Relaxed structures from a DFT study of H2 adsorbed on Ru(10-15) precovered with 3.0 tmm per nm²

They can include metastable forms and reference structures, such as a clean host or a free molecule. Learned potentials proposed many of the starting structures, and made any amorphous part.

A slab (C16H26Ru80), relaxed in rev-vdW-DF2 with the first 40 atoms held:
122
Lattice="12.5651 0 0 -1.1695 10.7792 0 0 0 25" pbc="T T F"
Ru 6.883 0.747 6
Ru 6.591 3.442 6
Ru 6.299 6.136 6
Ru 6.006 8.831 6
Ru 0.308 0.034 6.134
Ru 0.016 2.728 6.134
Ru -0.276 5.423 6.134
Ru -0.569 8.118 6.134
Ru 4.544 1.856 6.803
Ru 4.252 4.551 6.803
Ru 3.96 7.246 6.803
Ru 3.667 9.941 6.803
Ru 10.535 1.143 6.937
Ru 10.242 3.838 6.937
Ru 9.95 6.533 6.937
Ru 9.657 9.227 6.937
Ru 2.498 0.271 7.607
Ru 2.205 2.966 7.607
Ru 1.913 5.661 7.607
Ru 1.621 8.355 7.607
Ru 8.196 2.252 7.741
Ru 7.903 4.947 7.741
Ru 7.611 7.642 7.741
Ru 7.318 10.337 7.741
Ru 0.159 1.381 8.411
Ru -0.134 4.075 8.411
Ru -0.426 6.77 8.411
Ru -0.718 9.465 8.411
Ru 6.149 0.667 8.544
Ru 5.857 3.362 8.544
Ru 5.564 6.057 8.544
Ru 5.272 8.752 8.544
Ru 10.385 2.49 9.214
Ru 10.092 5.185 9.214
Ru 9.8 7.88 9.214
Ru 9.508 10.574 9.214
Ru 3.81 1.777 9.348
Ru 3.518 4.471 9.348
Ru 3.225 7.166 9.348
Ru 2.933 9.861 9.348
Ru 8.342 0.9 10.018
Ru 8.055 3.595 10.013
Ru 7.753 6.298 10.017
Ru 7.471 8.992 9.994
Ru 1.772 0.184 10.12
Ru 1.479 2.89 10.13
Ru 1.186 5.575 10.126
Ru 0.895 8.283 10.127
Ru 5.712 4.714 10.735
Ru 6 2.015 10.769
Ru 5.396 7.396 10.804
Ru 5.115 10.099 10.781
Ru 11.975 1.321 10.929
Ru 11.388 6.678 10.95
Ru 11.095 9.367 10.922
Ru 11.67 3.993 10.97
Ru 3.926 0.419 11.62
Ru 3.644 3.133 11.633
Ru 3.347 5.816 11.629
Ru 3.05 8.518 11.641
Ru 9.624 2.404 11.726
Ru 9.313 5.1 11.719
Ru 9.068 7.803 11.686
Ru 8.784 10.5 11.703
Ru 1.595 1.52 12.341
Ru 1.304 4.254 12.321
Ru 0.997 6.941 12.318
Ru 0.689 9.602 12.324
Ru 7.554 0.848 12.51
Ru 7.209 3.56 12.459
Ru 6.935 6.162 12.464
Ru 6.69 8.89 12.501
Ru 11.348 8.059 13.116
Ru 10.98 10.705 13.104
Ru 5.242 1.965 13.242
Ru 11.95 2.628 13.168
Ru 11.561 5.371 13.185
Ru 4.93 4.603 13.27
Ru 4.38 10.039 13.267
Ru 4.705 7.316 13.356
H 7.985 8.994 13.678
H 7.208 8.862 14.158
H 8.893 5.824 14.438
H 2.008 1.733 14.511
C 8.057 1.088 14.608
C 1.056 2.306 14.635
C 9.874 5.397 14.672
H 8.464 2.092 14.774
H 2.231 6.675 14.763
H 8.764 0.293 14.869
H 9.839 4.372 15.039
C 3.188 7.154 14.977
C 6.694 0.914 15.072
C -0.082 1.538 15.117
H 1.244 3.3 15.055
C 10.891 6.297 15.13
C 10.7 7.743 15.107
C 12.518 0.093 15.187
C 11.271 2.294 15.232
H 9.66 8.071 15.238
C 5.873 2.072 15.279
H 3.237 4.428 15.342
C 4.245 4.858 15.264
C -0.364 5.727 15.273
C 4.295 6.317 15.32
C 4.998 10.365 15.281
H 10.357 1.74 15.445
C 5.551 7 15.4
H 3.121 8.162 15.394
H -0.241 10.437 15.436
H 6.413 2.998 15.499
H 0.449 6.416 15.513
H 6.454 6.395 15.529
H 5.759 9.64 15.573
H 11.327 3.266 15.722
H -0.257 4.747 15.738
H 11.396 8.297 15.749
H 10.519 10.424 15.748
H 4.962 1.931 15.879
H 4.948 4.371 15.95
H 5.579 7.967 15.898
H 4.083 10.31 15.891

A slab (C16H26Ru80), relaxed in rev-vdW-DF2 with the first 40 atoms held:
122
Lattice="12.5651 0 0 -1.1695 10.7792 0 0 0 25" pbc="T T F"
Ru 6.883 0.747 6
Ru 6.591 3.442 6
Ru 6.299 6.136 6
Ru 6.006 8.831 6
Ru 0.308 0.034 6.134
Ru 0.016 2.728 6.134
Ru -0.276 5.423 6.134
Ru -0.569 8.118 6.134
Ru 4.544 1.856 6.803
Ru 4.252 4.551 6.803
Ru 3.96 7.246 6.803
Ru 3.667 9.941 6.803
Ru 10.535 1.143 6.937
Ru 10.242 3.838 6.937
Ru 9.95 6.533 6.937
Ru 9.657 9.227 6.937
Ru 2.498 0.271 7.607
Ru 2.205 2.966 7.607
Ru 1.913 5.661 7.607
Ru 1.621 8.355 7.607
Ru 8.196 2.252 7.741
Ru 7.903 4.947 7.741
Ru 7.611 7.642 7.741
Ru 7.318 10.337 7.741
Ru 0.159 1.381 8.411
Ru -0.134 4.075 8.411
Ru -0.426 6.77 8.411
Ru -0.718 9.465 8.411
Ru 6.149 0.667 8.544
Ru 5.857 3.362 8.544
Ru 5.564 6.057 8.544
Ru 5.272 8.752 8.544
Ru 10.385 2.49 9.214
Ru 10.092 5.185 9.214
Ru 9.8 7.88 9.214
Ru 9.508 10.574 9.214
Ru 3.81 1.777 9.348
Ru 3.518 4.471 9.348
Ru 3.225 7.166 9.348
Ru 2.933 9.861 9.348
Ru 8.342 0.903 10.018
Ru 8.051 3.592 10.011
Ru 7.749 6.297 10.015
Ru 7.468 8.994 9.991
Ru 1.766 0.193 10.123
Ru 1.475 2.888 10.128
Ru 1.187 5.578 10.127
Ru 0.894 8.282 10.131
Ru 5.709 4.715 10.736
Ru 5.999 2.014 10.771
Ru 5.394 7.396 10.804
Ru 5.113 10.101 10.781
Ru 11.968 1.305 10.896
Ru 11.67 4.012 10.934
Ru 11.094 9.363 10.924
Ru 11.388 6.677 10.965
Ru 3.923 0.422 11.619
Ru 3.635 3.126 11.641
Ru 3.341 5.81 11.632
Ru 3.047 8.523 11.644
Ru 9.64 2.405 11.72
Ru 9.318 5.093 11.715
Ru 9.059 7.796 11.684
Ru 8.772 10.498 11.728
Ru 1.286 4.24 12.322
Ru 0.999 6.942 12.324
Ru 0.693 9.587 12.319
Ru 1.561 1.517 12.386
Ru 7.572 0.85 12.515
Ru 7.206 3.565 12.459
Ru 6.937 6.165 12.463
Ru 6.691 8.891 12.496
Ru 11.838 2.646 13.113
Ru 11.307 8.052 13.112
Ru 10.919 10.709 13.103
Ru 5.261 1.967 13.243
Ru 11.582 5.365 13.193
Ru 4.932 4.601 13.266
Ru 4.391 10.049 13.267
Ru 4.7 7.314 13.354
H 7.987 9.115 13.647
H 7.241 8.839 14.137
C 2.028 1.407 14.525
H 8.913 5.357 14.473
C 8.15 1.091 14.606
H 2.653 0.527 14.724
C 9.962 5.16 14.72
H 8.584 2.084 14.777
H 2.526 2.348 14.786
H 2.218 6.649 14.768
H 8.846 0.284 14.858
C 0.645 1.294 14.959
C 3.172 7.139 14.974
C 10.372 7.655 14.983
H 9.284 7.793 14.97
C 6.782 0.931 15.058
C 10.796 6.26 15.098
C -0.128 2.502 15.155
H 10.143 4.181 15.171
C -1.112 10.775 15.172
C 5.956 2.089 15.258
H 3.232 4.425 15.34
C 4.242 4.853 15.261
C -0.389 5.927 15.285
C 4.285 6.313 15.318
C 5.065 10.386 15.262
H 0.487 3.365 15.423
C 5.535 7.008 15.402
H 3.1 8.149 15.385
H -0.405 9.979 15.429
H 6.492 3.021 15.468
H 6.444 6.414 15.535
H 0.304 6.746 15.488
H 5.818 9.647 15.543
H 10.862 8.327 15.7
H 11.536 2.394 15.776
H -0.142 4.99 15.782
H 10.522 10.751 15.755
H 5.054 1.947 15.871
H 4.946 4.366 15.945
H 5.547 7.977 15.897
H 4.161 10.345 15.89

A slab (C16H26Ru80), relaxed in rev-vdW-DF2 with the first 40 atoms held:
122
Lattice="12.5651 0 0 -1.1695 10.7792 0 0 0 25" pbc="T T F"
Ru 6.883 0.747 6
Ru 6.591 3.442 6
Ru 6.299 6.136 6
Ru 6.006 8.831 6
Ru 0.308 0.034 6.134
Ru 0.016 2.728 6.134
Ru -0.276 5.423 6.134
Ru -0.569 8.118 6.134
Ru 4.544 1.856 6.803
Ru 4.252 4.551 6.803
Ru 3.96 7.246 6.803
Ru 3.667 9.941 6.803
Ru 10.535 1.143 6.937
Ru 10.242 3.838 6.937
Ru 9.95 6.533 6.937
Ru 9.657 9.227 6.937
Ru 2.498 0.271 7.607
Ru 2.205 2.966 7.607
Ru 1.913 5.661 7.607
Ru 1.621 8.355 7.607
Ru 8.196 2.252 7.741
Ru 7.903 4.947 7.741
Ru 7.611 7.642 7.741
Ru 7.318 10.337 7.741
Ru 0.159 1.381 8.411
Ru -0.134 4.075 8.411
Ru -0.426 6.77 8.411
Ru -0.718 9.465 8.411
Ru 6.149 0.667 8.544
Ru 5.857 3.362 8.544
Ru 5.564 6.057 8.544
Ru 5.272 8.752 8.544
Ru 10.385 2.49 9.214
Ru 10.092 5.185 9.214
Ru 9.8 7.88 9.214
Ru 9.508 10.574 9.214
Ru 3.81 1.777 9.348
Ru 3.518 4.471 9.348
Ru 3.225 7.166 9.348
Ru 2.933 9.861 9.348
Ru 8.344 0.901 10.011
Ru 8.055 3.604 10.027
Ru 7.759 6.3 10.01
Ru 7.466 8.99 10.012
Ru 1.767 0.187 10.134
Ru 1.477 2.888 10.136
Ru 1.188 5.575 10.12
Ru 0.888 8.285 10.124
Ru 5.719 4.713 10.745
Ru 5.992 2.02 10.78
Ru 5.414 7.407 10.773
Ru 5.117 10.1 10.768
Ru 11.967 1.32 10.926
Ru 11.378 6.673 10.919
Ru 11.095 9.382 10.892
Ru 11.677 3.984 10.95
Ru 3.631 3.111 11.637
Ru 3.355 5.819 11.627
Ru 3.051 8.524 11.618
Ru 3.918 0.421 11.651
Ru 9.615 2.397 11.719
Ru 9.344 5.116 11.725
Ru 9.044 7.791 11.733
Ru 8.759 10.491 11.724
Ru 1.585 1.538 12.32
Ru 1.294 4.225 12.318
Ru 0.998 6.886 12.366
Ru 0.658 9.633 12.399
Ru 7.536 0.838 12.451
Ru 7.252 3.532 12.485
Ru 6.965 6.174 12.455
Ru 6.715 8.937 12.515
Ru 11.569 5.346 13.11
Ru 11.174 8.012 13.104
Ru 10.905 10.733 13.098
Ru 11.89 2.667 13.179
Ru 4.914 4.658 13.241
Ru 4.726 7.308 13.241
Ru 5.306 1.955 13.316
Ru 4.394 10.018 13.257
H 2.127 6.975 13.727
H 1.331 6.717 14.078
C 7.324 9.138 14.602
C 0.972 9.733 14.57
H 9.4 2.689 14.674
H 8.105 8.394 14.794
H 1.708 8.968 14.843
H 7.651 10.165 14.81
H 1.321 10.745 14.803
C 10.458 2.495 14.851
H 7.362 3.438 14.945
C 6.662 2.586 14.994
C 5.988 8.799 15.039
C -0.402 9.462 14.982
C 11.304 3.619 15.136
C 10.823 4.995 15.062
H 9.733 5.109 15.121
C 0.146 3.32 15.161
C 5.608 7.416 15.184
C -0.871 8.114 15.172
C 11.258 10.567 15.19
H 10.674 1.537 15.323
C 4.336 1.87 15.304
C 5.295 2.934 15.315
H 0.845 4.159 15.257
C 4.919 4.346 15.336
H 6.45 6.725 15.31
C 5.016 9.84 15.288
H 7.12 1.687 15.409
H 3.282 2.153 15.381
H -0.106 7.382 15.443
H 0.334 0.693 15.576
H 0.494 2.407 15.644
H 4.589 0.908 15.746
H 3.891 4.534 15.685
H 11.351 5.69 15.723
H 10.762 8.004 15.743
H 10.319 10.312 15.702
H 5.433 10.772 15.678
H 5.646 4.984 15.847
H 4.122 9.513 15.842
H 4.774 7.214 15.872

A slab (C16H26Ru80), relaxed in rev-vdW-DF2 with the first 40 atoms held:
122
Lattice="12.5651 0 0 -1.1695 10.7792 0 0 0 25" pbc="T T F"
Ru 6.883 0.747 6
Ru 6.591 3.442 6
Ru 6.299 6.136 6
Ru 6.006 8.831 6
Ru 0.308 0.034 6.134
Ru 0.016 2.728 6.134
Ru -0.276 5.423 6.134
Ru -0.569 8.118 6.134
Ru 4.544 1.856 6.803
Ru 4.252 4.551 6.803
Ru 3.96 7.246 6.803
Ru 3.667 9.941 6.803
Ru 10.535 1.143 6.937
Ru 10.242 3.838 6.937
Ru 9.95 6.533 6.937
Ru 9.657 9.227 6.937
Ru 2.498 0.271 7.607
Ru 2.205 2.966 7.607
Ru 1.913 5.661 7.607
Ru 1.621 8.355 7.607
Ru 8.196 2.252 7.741
Ru 7.903 4.947 7.741
Ru 7.611 7.642 7.741
Ru 7.318 10.337 7.741
Ru 0.159 1.381 8.411
Ru -0.134 4.075 8.411
Ru -0.426 6.77 8.411
Ru -0.718 9.465 8.411
Ru 6.149 0.667 8.544
Ru 5.857 3.362 8.544
Ru 5.564 6.057 8.544
Ru 5.272 8.752 8.544
Ru 10.385 2.49 9.214
Ru 10.092 5.185 9.214
Ru 9.8 7.88 9.214
Ru 9.508 10.574 9.214
Ru 3.81 1.777 9.348
Ru 3.518 4.471 9.348
Ru 3.225 7.166 9.348
Ru 2.933 9.861 9.348
Ru 8.348 0.908 10.03
Ru 8.051 3.605 10.013
Ru 7.761 6.295 10.014
Ru 7.468 8.985 10.013
Ru 1.77 0.19 10.128
Ru 1.479 2.889 10.128
Ru 1.179 5.582 10.121
Ru 0.892 8.275 10.133
Ru 6.009 2.017 10.752
Ru 5.704 4.713 10.775
Ru 5.409 7.405 10.769
Ru 5.115 10.106 10.775
Ru 11.677 3.975 10.92
Ru 11.384 6.693 10.895
Ru 11.092 9.403 10.928
Ru 11.973 1.286 10.96
Ru 3.923 0.416 11.638
Ru 3.632 3.133 11.635
Ru 3.337 5.823 11.622
Ru 3.043 8.507 11.647
Ru 9.628 2.419 11.72
Ru 9.339 5.094 11.732
Ru 9.056 7.795 11.723
Ru 8.742 10.482 11.718
Ru 1.594 1.565 12.324
Ru 1.274 4.197 12.319
Ru 0.711 9.622 12.323
Ru 0.97 6.922 12.391
Ru 7.543 0.835 12.492
Ru 7.253 3.483 12.455
Ru 7.008 6.237 12.512
Ru 6.653 8.922 12.452
Ru 11.904 2.665 13.108
Ru 11.502 5.312 13.098
Ru 11.22 8.031 13.104
Ru 5.202 1.961 13.242
Ru 5.002 4.615 13.238
Ru 11.029 10.752 13.179
Ru 4.689 7.323 13.257
Ru 4.42 10.034 13.312
C 1.373 6.947 14.544
C 7.629 6.44 14.594
H 8.541 10.738 14.677
H 8.409 5.694 14.786
H 2.077 6.138 14.772
H 7.958 7.466 14.803
H 1.77 7.939 14.788
H 7.703 0.737 14.891
C 9.601 10.554 14.853
C 5.835 10.66 14.948
C 6.292 6.103 15.03
C 0 6.711 14.962
C 11.613 0.899 15.137
C 11.139 2.279 15.052
H 10.048 2.395 15.098
C -0.477 5.366 15.148
C 0.453 0.597 15.171
C 5.909 4.719 15.169
C 11.678 7.833 15.177
C 5.647 0.232 15.307
H 1.156 1.43 15.267
C 5.28 1.645 15.335
H 6.752 4.029 15.284
C 5.323 7.144 15.286
H 9.827 9.593 15.317
C 3.51 9.954 15.328
H 0.293 4.623 15.374
H 6.306 9.762 15.352
H 2.461 10.245 15.434
H 2.581 3.636 15.453
H -0.387 8.732 15.543
H 4.266 1.84 15.713
H 11.659 2.97 15.725
H 11.169 5.252 15.74
H 10.754 7.598 15.725
H 5.742 8.075 15.676
H -0.383 10.457 15.65
H 6.027 2.279 15.823
H 4.429 6.816 15.84
H 3.768 8.991 15.766
H 5.081 4.513 15.863
H 2.462 3.708 16.197

A slab (C16H26Ru80), relaxed in rev-vdW-DF2 with the first 40 atoms held:
122
Lattice="12.5651 0 0 -1.1695 10.7792 0 0 0 25" pbc="T T F"
Ru 6.883 0.747 6
Ru 6.591 3.442 6
Ru 6.299 6.136 6
Ru 6.006 8.831 6
Ru 0.308 0.034 6.134
Ru 0.016 2.728 6.134
Ru -0.276 5.423 6.134
Ru -0.569 8.118 6.134
Ru 4.544 1.856 6.803
Ru 4.252 4.551 6.803
Ru 3.96 7.246 6.803
Ru 3.667 9.941 6.803
Ru 10.535 1.143 6.937
Ru 10.242 3.838 6.937
Ru 9.95 6.533 6.937
Ru 9.657 9.227 6.937
Ru 2.498 0.271 7.607
Ru 2.205 2.966 7.607
Ru 1.913 5.661 7.607
Ru 1.621 8.355 7.607
Ru 8.196 2.252 7.741
Ru 7.903 4.947 7.741
Ru 7.611 7.642 7.741
Ru 7.318 10.337 7.741
Ru 0.159 1.381 8.411
Ru -0.134 4.075 8.411
Ru -0.426 6.77 8.411
Ru -0.718 9.465 8.411
Ru 6.149 0.667 8.544
Ru 5.857 3.362 8.544
Ru 5.564 6.057 8.544
Ru 5.272 8.752 8.544
Ru 10.385 2.49 9.214
Ru 10.092 5.185 9.214
Ru 9.8 7.88 9.214
Ru 9.508 10.574 9.214
Ru 3.81 1.777 9.348
Ru 3.518 4.471 9.348
Ru 3.225 7.166 9.348
Ru 2.933 9.861 9.348
Ru 8.344 0.901 10.012
Ru 8.055 3.604 10.027
Ru 7.758 6.3 10.01
Ru 7.466 8.99 10.012
Ru 1.767 0.187 10.133
Ru 1.477 2.887 10.135
Ru 1.187 5.575 10.12
Ru 0.889 8.285 10.125
Ru 5.719 4.713 10.744
Ru 5.991 2.02 10.782
Ru 5.415 7.407 10.772
Ru 5.117 10.1 10.768
Ru 11.967 1.32 10.926
Ru 11.377 6.673 10.92
Ru 11.094 9.382 10.892
Ru 11.677 3.984 10.952
Ru 3.632 3.112 11.637
Ru 3.355 5.819 11.627
Ru 3.051 8.524 11.618
Ru 3.918 0.421 11.65
Ru 9.615 2.397 11.718
Ru 9.342 5.116 11.725
Ru 9.043 7.791 11.734
Ru 8.759 10.49 11.723
Ru 1.584 1.539 12.321
Ru 1.294 4.223 12.318
Ru 0.998 6.886 12.366
Ru 0.659 9.63 12.399
Ru 7.535 0.838 12.452
Ru 7.25 3.534 12.483
Ru 6.964 6.173 12.455
Ru 6.714 8.936 12.515
Ru 11.569 5.346 13.11
Ru 11.172 8.012 13.104
Ru 10.909 10.733 13.098
Ru 11.887 2.667 13.181
Ru 4.914 4.658 13.243
Ru 4.725 7.308 13.241
Ru 5.307 1.956 13.318
Ru 4.393 10.018 13.257
H 2.129 6.963 13.725
H 1.33 6.712 14.077
H 9.371 2.669 14.64
C 7.319 9.135 14.604
C 0.978 9.715 14.569
C 10.429 2.486 14.832
H 8.101 8.392 14.797
H 1.706 8.943 14.84
H 7.644 10.162 14.814
H 1.336 10.723 14.804
C 6.631 2.581 15.023
H 7.334 3.431 14.982
C 10.773 4.99 15.04
C 5.983 8.794 15.041
C -0.398 9.456 14.982
C 11.261 3.617 15.127
H 9.681 5.096 15.075
C 0.105 3.328 15.178
C 5.604 7.411 15.186
C -0.88 8.113 15.173
C 11.274 10.572 15.188
H 10.648 1.53 15.308
C 4.304 1.864 15.29
C 5.261 2.929 15.32
H 0.797 4.17 15.285
C 4.882 4.341 15.337
H 6.444 6.719 15.313
C 5.01 9.834 15.289
H 7.08 1.68 15.442
H 3.248 2.143 15.35
H -0.125 7.373 15.448
H 0.364 0.694 15.565
H 4.553 0.901 15.733
H 0.448 2.417 15.667
H 3.848 4.527 15.668
H 11.281 5.69 15.712
H 10.749 8.014 15.742
H 10.335 10.331 15.708
H 5.425 10.765 15.682
H 4.114 9.506 15.84
H 5.598 4.981 15.86
H 4.768 7.21 15.872

A slab (C16H26Ru80), relaxed in rev-vdW-DF2 with the first 40 atoms held:
122
Lattice="12.5651 0 0 -1.1695 10.7792 0 0 0 25" pbc="T T F"
Ru 6.883 0.747 6
Ru 6.591 3.442 6
Ru 6.299 6.136 6
Ru 6.006 8.831 6
Ru 0.308 0.034 6.134
Ru 0.016 2.728 6.134
Ru -0.276 5.423 6.134
Ru -0.569 8.118 6.134
Ru 4.544 1.856 6.804
Ru 4.252 4.551 6.804
Ru 3.96 7.246 6.804
Ru 3.667 9.941 6.804
Ru 10.535 1.143 6.937
Ru 10.242 3.838 6.937
Ru 9.95 6.533 6.937
Ru 9.657 9.227 6.937
Ru 2.498 0.271 7.607
Ru 2.205 2.966 7.607
Ru 1.913 5.661 7.607
Ru 1.621 8.355 7.607
Ru 8.196 2.252 7.741
Ru 7.903 4.947 7.741
Ru 7.611 7.642 7.741
Ru 7.318 10.337 7.741
Ru 0.159 1.38 8.41
Ru -0.134 4.075 8.41
Ru -0.426 6.77 8.41
Ru -0.718 9.465 8.41
Ru 6.149 0.667 8.544
Ru 5.857 3.362 8.544
Ru 5.564 6.057 8.544
Ru 5.272 8.752 8.544
Ru 10.385 2.49 9.214
Ru 10.092 5.185 9.214
Ru 9.8 7.88 9.214
Ru 9.508 10.574 9.214
Ru 3.81 1.777 9.348
Ru 3.518 4.471 9.348
Ru 3.225 7.166 9.348
Ru 2.933 9.861 9.348
Ru 8.342 0.909 10.01
Ru 8.053 3.601 10.015
Ru 7.762 6.288 10.015
Ru 7.471 8.988 10.027
Ru 1.773 0.197 10.13
Ru 1.472 2.888 10.122
Ru 1.181 5.583 10.129
Ru 0.892 8.273 10.128
Ru 5.997 2.014 10.769
Ru 5.703 4.706 10.774
Ru 5.42 7.407 10.751
Ru 5.122 10.094 10.776
Ru 11.971 1.282 10.919
Ru 11.674 3.999 10.895
Ru 11.384 6.708 10.929
Ru 11.094 9.37 10.964
Ru 3.631 3.121 11.619
Ru 3.341 5.804 11.634
Ru 3.041 8.514 11.639
Ru 3.92 0.43 11.652
Ru 9.635 2.403 11.727
Ru 9.343 5.104 11.73
Ru 9.039 7.784 11.72
Ru 8.746 10.501 11.713
Ru 1.574 1.501 12.318
Ru 1.009 6.935 12.321
Ru 0.71 9.646 12.326
Ru 1.262 4.224 12.388
Ru 7.539 0.798 12.453
Ru 7.304 3.493 12.514
Ru 6.951 6.238 12.453
Ru 6.671 8.896 12.485
Ru 11.796 2.622 13.096
Ru 11.521 5.341 13.107
Ru 11.016 10.753 13.106
Ru 5.007 4.661 13.24
Ru 4.626 7.285 13.241
Ru 11.316 8.059 13.185
Ru 5.253 1.946 13.254
Ru 4.429 10.011 13.312
C 1.711 4.226 14.532
C 7.933 3.426 14.603
H 8.776 8.025 14.623
H 2.397 3.396 14.745
H 8.473 2.494 14.814
H 8.537 4.32 14.8
H 2.137 5.207 14.777
C 9.838 7.862 14.822
H 6.817 9.078 14.911
C 6.554 3.476 15.037
C 0.336 4.021 14.956
C 5.933 9.738 14.963
C 10.181 10.374 15.022
H 9.089 10.484 15.041
C -0.172 2.686 15.144
C 10.661 8.997 15.122
C 5.893 4.749 15.178
C -0.523 5.166 15.169
C -0.498 8.707 15.196
C 5.819 2.258 15.289
H 6.573 5.599 15.304
H 10.069 6.904 15.292
C 4.655 7.621 15.335
C 4.691 9.082 15.311
H 0.191 9.55 15.31
C 3.505 9.886 15.316
H 0.581 1.925 15.371
H 2.55 9.364 15.408
H 6.175 10.723 15.364
H 0.009 6.06 15.501
H 4.696 0.111 15.735
H 11.848 0.29 15.708
H 6.417 1.433 15.683
H 11.474 2.595 15.739
H 11.128 4.963 15.747
H 3.715 7.201 15.726
H -0.171 7.792 15.69
H 4.876 2.396 15.841
H 5.529 7.174 15.818
H 5.032 4.775 15.862
H 2.659 0.883 17.103
H 2.304 1.546 17.094

A slab (C16H26Ru80), relaxed in rev-vdW-DF2 with the first 40 atoms held:
122
Lattice="12.5651 0 0 -1.1695 10.7792 0 0 0 25" pbc="T T F"
Ru 6.883 0.747 6
Ru 6.591 3.442 6
Ru 6.299 6.136 6
Ru 6.006 8.831 6
Ru 0.308 0.034 6.134
Ru 0.016 2.728 6.134
Ru -0.276 5.423 6.134
Ru -0.569 8.118 6.134
Ru 4.544 1.856 6.803
Ru 4.252 4.551 6.803
Ru 3.96 7.246 6.803
Ru 3.667 9.941 6.803
Ru 10.535 1.143 6.937
Ru 10.242 3.838 6.937
Ru 9.95 6.533 6.937
Ru 9.657 9.227 6.937
Ru 2.498 0.271 7.607
Ru 2.205 2.966 7.607
Ru 1.913 5.661 7.607
Ru 1.621 8.355 7.607
Ru 8.196 2.252 7.741
Ru 7.903 4.947 7.741
Ru 7.611 7.642 7.741
Ru 7.318 10.337 7.741
Ru 0.159 1.381 8.411
Ru -0.134 4.075 8.411
Ru -0.426 6.77 8.411
Ru -0.718 9.465 8.411
Ru 6.149 0.667 8.544
Ru 5.857 3.362 8.544
Ru 5.564 6.057 8.544
Ru 5.272 8.752 8.544
Ru 10.385 2.49 9.214
Ru 10.092 5.185 9.214
Ru 9.8 7.88 9.214
Ru 9.508 10.574 9.214
Ru 3.81 1.777 9.348
Ru 3.518 4.471 9.348
Ru 3.225 7.166 9.348
Ru 2.933 9.861 9.348
Ru 8.345 0.901 10.014
Ru 8.056 3.602 10.029
Ru 7.758 6.3 10.013
Ru 7.468 8.99 10.014
Ru 1.769 0.191 10.132
Ru 1.478 2.885 10.128
Ru 1.187 5.584 10.128
Ru 0.887 8.277 10.121
Ru 5.717 4.713 10.749
Ru 5.991 2.022 10.777
Ru 5.412 7.408 10.775
Ru 5.116 10.1 10.769
Ru 11.969 1.317 10.928
Ru 11.384 6.67 10.922
Ru 11.091 9.388 10.896
Ru 11.681 3.981 10.961
Ru 3.921 0.423 11.645
Ru 3.632 3.111 11.639
Ru 3.341 5.828 11.634
Ru 3.046 8.518 11.62
Ru 9.618 2.398 11.718
Ru 9.335 5.115 11.72
Ru 9.048 7.789 11.733
Ru 8.763 10.49 11.724
Ru 1.588 1.538 12.323
Ru 1.303 4.258 12.323
Ru 0.984 6.89 12.319
Ru 0.681 9.612 12.388
Ru 7.531 0.838 12.452
Ru 7.248 3.531 12.491
Ru 6.959 6.178 12.455
Ru 6.714 8.93 12.512
Ru 11.612 5.357 13.108
Ru 11.211 8.005 13.099
Ru 10.937 10.724 13.106
Ru 11.906 2.667 13.18
Ru 4.908 4.659 13.244
Ru 4.705 7.311 13.241
Ru 5.297 1.951 13.315
Ru 4.397 10.02 13.256
C 1.114 9.602 14.535
C 7.331 9.108 14.597
H 9.401 2.633 14.655
H 1.803 8.775 14.749
C 10.461 2.457 14.839
H 8.097 8.348 14.79
H 7.678 10.128 14.809
H 1.532 10.584 14.782
H 7.375 3.45 14.915
C 6.679 2.591 14.971
C 10.815 4.964 15.038
C 5.989 8.793 15.034
C -0.26 9.387 14.959
C 11.294 3.587 15.132
H 9.723 5.074 15.066
C -0.752 8.049 15.149
C 0.135 3.289 15.183
C 5.585 7.417 15.182
C -1.129 10.525 15.171
H 10.691 1.498 15.306
C 4.36 1.865 15.319
C 5.314 2.933 15.31
H 0.836 4.124 15.287
C 4.933 4.343 15.337
H 6.417 6.715 15.313
C 5.035 9.85 15.283
H 7.148 1.697 15.383
H 3.305 2.142 15.412
H 0.012 7.297 15.371
H 0.564 0.64 15.516
H 0.461 2.37 15.669
H 3.907 4.529 15.691
H 11.319 5.658 15.72
H 10.897 7.945 15.746
H 10.519 10.312 15.739
H 5.469 10.776 15.667
H 4.626 0.907 15.762
H 5.662 4.983 15.843
H 4.138 9.539 15.843
H 4.745 7.229 15.867
H 2.081 8.24 17.693
H 2.251 7.787 18.266
